Simulation summary

Within DFT (r2SCAN), C<sub>N</sub> (site 1 of 2) in hexagonal Hf<sub>4</sub>SiN<sub>3</sub> (No. 194) (1 of 18 replaced) (remark: doubtful: the k-mesh, or the interpolation on it, may be too coarse) is found to have a mean density of states in a window of roughly ±0.4 eV centred on E<sub>F</sub> of 0.340 states/eV per atom.